We ran DD-r2SCAN on N on O's site next to interstitial H in wurtzite ZnO (P63mc) (net spin 1 μB at charge +1 and 0 μB at charge 0, in a metastable form at charge +1) (remark: such values missed their lab check) and found that its vertical emission energy for radiative capture of an electron by the defect in charge state +1 is 1.17 eV and its vertical optical transition energy for hole ionization at q = +1 is 2.18 eV. When a vanadium atom occupying a silicon lattice site in 3C-silicon carbide (F-43m) (net spin 0 μB at charge +1 and 1 μB at charge 0) is calculated with r2SCAN (remark: such energies were too low in their lab check), the vertical emission energy for radiative capture of an electron by the defect in charge state +1 is 0.34 eV, the vertical electron photoionization energy of the defect in charge state 0 is 0.96 eV, the vertical transition energy for radiative hole capture, initial charge state 0 is 0.76 eV and the vertical optical transition energy for hole ionization at q = +1 is 1.38 eV. We ran HISS on a tungsten atom occupying an aluminum lattice site in wurtzite aluminum nitride (net spin 3 μB at charge 0 and 4 μB at charge -1) (remark: the spin is unsure; such values missed their lab check) and found that its vertical emission energy for radiative capture of an electron by the defect in charge state 0 is 0.82 eV, its vertical electron photoionization energy of the defect in charge state -1 is 2.51 eV, its vertical transition energy for radiative hole capture, initial charge state -1 is 4.11 eV and its vertical optical transition energy for hole ionization at q = 0 is 5.80 eV. We ran DD-r2SCAN on an aluminum atom occupying a scandium lattice site in cubic scandia (Ia-3) (on the Sc site with 6 O neighbours at a mean 2.12 Å, net spin 1 μB at charge +1 and 0 μB at charge 0, in a metastable form at charge +1) (remark: such values missed their lab check) and found that its vertical emission energy for radiative capture of an electron by the defect in charge state +1 is 4.27 eV and its vertical optical transition energy for hole ionization at q = +1 is 2.44 eV. When Cr on Hf's site in HfZrO4 (Pc) (net spin 3 μB at charge -1 and 4 μB at charge -2) is calculated with HISS (remark: such values missed their lab check), the vertical emission energy for radiative capture of an electron by the defect in charge state -1 is 0.26 eV and the vertical electron photoionization energy of the defect in charge state -2 is 3.44 eV. When an oxygen divacancy in monoclinic hafnia (on the O site with 4 Hf neighbours at a mean 2.20 Å and the O site with 3 Hf neighbours at a mean 2.08 Å, net spin 1 μB at charge +1 and 0 μB at charge 0) is calculated with HISS (remark: the host also self-traps holes; such values missed their lab check), the vertical transition energy for radiative hole capture, initial charge state 0 is 3.97 eV and the vertical optical transition energy for hole ionization at q = +1 is 5.60 eV. When a pair made of a carbon atom occupying a silicon lattice site and the oxygen vacancy in low quartz (silicon dioxide) (net spin 1 μB at charge +1 and 0 μB at charge 0, in a metastable form at charge 0) is calculated with DD-r2SCAN (remark: one charge is never the lowest (negative U); such values missed their lab check), the vertical emission energy for radiative capture of an electron by the defect in charge state +1 is 2.29 eV, the vertical electron photoionization energy of the defect in charge state 0 is 9.33 eV, the vertical transition energy for radiative hole capture, initial charge state 0 is 1.25 eV and the vertical optical transition energy for hole ionization at q = +1 is 8.29 eV. When a pair made of gallium at a substitutional site and sulfur at a substitutional site in silicon-I (net spin 0 μB at charge +1 and 1 μB at charge 0) is calculated with r2SCAN (remark: such energies were too low in their lab check), the vertical emission energy for radiative capture of an electron by the defect in charge state +1 is 0.11 eV, the vertical electron photoionization energy of the defect in charge state 0 is 0.18 eV, the vertical transition energy for radiative hole capture, initial charge state 0 is 0.59 eV and the vertical optical transition energy for hole ionization at q = +1 is 0.66 eV. We ran HSE06 on Mg on Ga's site next to Zn on Ga's site in wurtzite GaN (P63mc) (net spin 2 μB at charge 0 and 1 μB at charge -1) (remark: depends on the cell's size; such energies were too low in their lab check) and found that its vertical emission energy for radiative capture of an electron by the defect in charge state 0 is 2.81 eV, its vertical electron photoionization energy of the defect in charge state -1 is 3.16 eV and its vertical optical transition energy for hole ionization at q = 0 is 0.40 eV. When a chromium atom occupying a titanium lattice site in anatase titania (net spin 1 μB at charge +1 and 2 μB at charge 0) is calculated with r2SCAN (remark: the host also self-traps holes; such energies were too low in their lab check), the vertical transition energy for radiative hole capture, initial charge state 0 is 0.16 eV and the vertical optical transition energy for hole ionization at q = +1 is 1.97 eV. We ran HISS on a divacancy (V2) in cubic diamond (carbon) (net spin 0 μB at charge +2 and 1 μB at charge +1) (remark: such values missed their lab check) and found that its vertical emission energy for radiative capture of an electron by the defect in charge state +2 is 5.70 eV, its vertical electron photoionization energy of the defect in charge state +1 is 5.95 eV, its vertical transition energy for radiative hole capture, initial charge state +1 is 0.07 eV and its vertical optical transition energy for hole ionization at q = +2 is 0.32 eV. We ran DD-r2SCAN on As on O's site in α-Al2O3 (R-3c) (net spin 0 μB at charge +3 and 1 μB at charge +2, in a metastable form at charge +2) (remark: it has rearranged away from the named sites; one charge is never the lowest (negative U); such values missed their lab check) and found that its vertical emission energy for radiative capture of an electron by the defect in charge state +3 is 2.70 eV, its vertical electron photoionization energy of the defect in charge state +2 is 6.70 eV, its vertical transition energy for radiative hole capture, initial charge state +2 is 3.45 eV and its vertical optical transition energy for hole ionization at q = +3 is 7.44 eV.